Simulation summary

first transition state in the aqueous cleavage of the Si-F bond of Si(OH)F2-F by OH⁻, 3 further explicit waters, etchant at 1 mol/L, associative path; at this point: Si-O forms and 2 H transfers by ωB97M-V/SMD//B3LYP-D4 → Wiberg bond index of the Si–F bond to the leaving group 0.54, q_IAO(central Si) 2.00 e, IAO atomic charge on the departing F atom -0.64 e, bond order (Wiberg) of the nascent Si–O bond 0.34
intermediate in the aqueous cleavage of the Si-F bond of Si(OSiH3)3-F (a cluster model of fluorinated SiO2) by NH3, 3 further explicit waters, etchant at 1 mol/L, associative path; at this point: adduct by ωB97M-V/SMD//B3LYP-D4 → Wiberg bond index of the Si–F bond to the leaving group 0.48, q_IAO(central Si) 1.89 e, IAO atomic charge on the departing F atom -0.61 e, WBI of the newly formed Si–N bond 0.46
first transition state in the aqueous cleavage of the Si-F bond of Si(SiH3)3-F (a cluster model of silicon after a halogen's etch) by water, 3 further explicit waters, in pure water, associative path; at this point: Si-O forms and 2 H transfers by ωB97M-V/SMD//B3LYP-D4 → Wiberg bond index of the Si–F bond to the leaving group 0.36, q_IAO(central Si) 0.59 e, IAO atomic charge on the departing F atom -0.69 e, bond order (Wiberg) of the nascent Si–O bond 0.45
the third transition state in the aqueous cleavage of the Si-F bond of Si(OH)F2-F by water (helped by HF), 3 further explicit waters, etchant at 1 mol/L, associative path; at this point: Si-F breaks and 3 H transfers by ωB97M-V/SMD//B3LYP-D4 → Wiberg bond index of the Si–F bond to the leaving group 0.21, q_IAO(central Si) 2.02 e, IAO atomic charge on the departing F atom -0.58 e